Simulation summary

At the hybrid DFT (HSE06) level, ScZnCrO4 (Imma, #74) shows a theoretical widest gap near the Fermi level of 4.439 eV, a theoretical gap between filled and empty levels of 4.439 eV and a largest spin moment on one atom of 2.582 μB. At the hybrid DFT (HSE06) level, the (110) surface plane of Nb5Ru3 (P4/mmm, #123) (thickness t = 4.5 Å) (remark: doubtful: it includes the strain energy of another functional's geometry) shows a surface energy of 2.37 J/m2. According to DFT (r2SCAN), Ga_i[0] in ordered In0.125Ga0.625Al0.25Sb (P1, #1) (32-atom host supercell) has a theoretical widest gap near the Fermi level of 0.263 eV and a theoretical gap between filled and empty levels of 0.000 eV. At the HISS level, a slab cut parallel to the (100) plane of PdAu4Ag3 (~10 Å thick ({110} of the parent tetragonal lattice)) shows a work function of 4.74 eV. According to BEEF-vdW, Al_Ga (site 2 of 3) in Sr2Pt3AuGa4 (C222, #21) (substitution level 1/12) (remark: doubtful: it includes the strain energy of another functional's geometry) has a substitution energy of -0.27 eV. According to DFT (LDA), Ca2Cu2CoO2S2 (I4/mmm) has a density of states within about 0.4 eV of the Fermi level of 0.407 states/eV per atom and a spin polarisation near the Fermi level of -74.82 %. According to DFT (r2SCAN), Sn substituting for Au in L10 AuCu (P4/mmm) (1 in 16) (remark: doubtful: the k-mesh, or the interpolation on it, may be too coarse) has a lattice constant a of 2.941 Å and a lattice constant c of 3.394 Å. At the r²SCAN+D3(BJ)-ATM level, Ti2NbMo5 (I4/mmm, #139) shows a density of states within about 0.4 eV of the Fermi level of 0.974 states/eV per atom.